DFT results

Within r²SCAN-D4//ωB97X-D3(BJ), the gas-phase dissociative ionization e⁻ + SiI(OMe) → SiI + OCH3⁺ (rearranged) + 2 e⁻ (remark: not checked against measurements) is found to have a thermodynamic threshold (T = 0 K) of 11.84 eV.